Computed values

* surface reaction N2H4(ads) + Cl(ads) → NH2NH(ads) + HCl(ads) on Mo(321): optB88-vdW//rev-vdW-DF2 (remark: the same calculation in rev-vdW-DF2 missed its lab check; only an estimate, as no saddle converged) activation barrier from the separately adsorbed reactants 2.02 eV
* surface reaction CH3C(CH)CHC(C)CH2(ads) + O(ads) → CH3C(C)CHC(C)CH2(ads) + OH(ads) on Ru(10-15): rev-vdW-DF2 (remark: this method missed its lab check; a much lower path may exist) activation barrier from the separately adsorbed reactants 1.88 eV
* hfac* + H2O* → Hhfac* + OH* on Ir(211), Hhfac: hexafluoroacetylacetone (enol), hfac: hexafluoroacetylacetonate: optB88-vdW//rev-vdW-DF2 (remark: the same calculation in rev-vdW-DF2 missed its lab check) activation barrier from the separately adsorbed reactants 0.21 eV
* surface step RhH* + H* → Rh* + H2* on a Rh(111) surface: RPBE//rev-vdW-DF2 activation barrier from the separately adsorbed reactants 0.70 eV
* the reaction iPr-amd* + CH3CH2OH* → HiPr-amd* + CH3CH2O* on Cu(111), HiPr-amd: N,N'-diisopropylacetamidine, iPr-amd: N,N'-diisopropylacetamidinate: rev-vdW-DF2 (remark: this method missed its lab check) activation barrier from the separately adsorbed reactants 0.08 eV